Calculated properties

Q: What does MEAM (force field) give for PdNi3 (Pmmm)?
A: The volume is 12 Å³/atom.

Q: What does DFT-PBEsol give for a Mo substitutional on Hf (next to 6 N) in NbHf2CN2 (No. 156) (1 in 8)?
A: The density of states within about 0.4 eV of the Fermi level is 0.303 states/eV per atom.

Q: What does DFT-PBEsol give for the InBPAs (11-20) surface (No. 156) (3.7 Å film)?
A: The surface energy is 0.3 J/m2.

Task: estimate the DFT-PBEsol result for a neutral Te-site vacancy (next to 1 Nb and 2 W) in a sheet of NbWTe4 (36-atom cell).
Answer: density of states within about 0.4 eV of the Fermi level 0.613 states/eV per atom